Computed values

VBrCl in P3m1
functional: DFT (LDA)
remark: not the ground state; doubtful
hole eff. mass (directional harmonic avg.): 2.773 m_e